Computed values

F8 Ge1 Ir1 in P3_121, #152 | r2SCAN+rVV10 | theoretical bandgap energy: 0.72 eV
Cr2 V1 W1 in P4/nmm, #129 | r2SCAN | net magnetic moment μ: 0.00 μB per atom
Lu1 O6 V2 in P-1, #2 | r2SCAN+U | largest atomic magnetic moment: 0.70 μB | Js: 0.00 T
Mn6 Nb2 Ti3 Zn1 in P-3m1, #164 | r2SCAN (remark: the magnetic order is undecided) | largest atomic magnetic moment: 2.85 μB | Js: 0.00 T | modulus of the electron spin polarization P(EF): 0.00 %
Zn3SnSe5 in C222 | r2SCAN+rVV10 | net magnetic moment μ: 0.00 μB per atom
Sn2VO3(BO3) in P21/c | r2SCAN+rVV10 | volume per atom: 11.9 Å³ per atom
S5 Ta2 in P2_1/m, #11 | r2SCAN+rVV10 | heat of formation: -1.04 eV per atom
Ce3 Er1 Eu1 N5 in R-3m, #166 | r2SCAN (remark: 4f moments left out; the magnetic order is undecided) | largest atomic magnetic moment: 6.52 μB | Js: 0.61 T | modulus of the electron spin polarization P(EF): 75 % | E(lowest non-FM order) − E(FM): 0.0 meV per magnetic atom
Fe3 Hf5 Mn8 Nb2 Sc1 in P-6m2, #187 | r2SCAN | net magnetic moment μ: 0.25 μB per atom
Cu3Au-type ZrPt3 | r2SCAN | rigidity modulus: 111 GPa | Young's modulus E: 288 GPa
Ba6 Si1 in R-3, #148 | r2SCAN | volume per atom: 62.6 Å³ per atom
C2 Fe1 V2 in I4/mmm, #139 | r2SCAN | crystal density: 6.10 g/cm³ | energy relative to the most stable decomposition products: 102 meV per atom | energy of cohesion: 6.23 eV per atom | density of states at the Fermi level: 0.53 per eV per atom